Calculated properties

At the HSE level, Li on Al's site next to Sc on Al's site in wurtzite AlN (P63mc) (charge -1, spin 1/2, about Cs symmetry, nucleus: N with 3 Al at 1.84 to 1.89 Å, 1 Li at 1.98 Å and 1 Sc at 2.78 Å, 3.35 Å from the atom with the most spin) shows a principal ¹⁴N hyperfine value (smallest in size) of 1.00 MHz, a principal ¹⁴N hyperfine value (middle in size) of 1.02 MHz, a principal ¹⁴N hyperfine value (largest in size) of 5.16 MHz and a core-polarization part of the isotropic ¹⁴N hyperfine coupling of -1.25 MHz.